Simulation summary

formula  symmetry  functional  volume per atom [Å³ per atom]
Ti4CN3  C2/m  PBEsol  9.4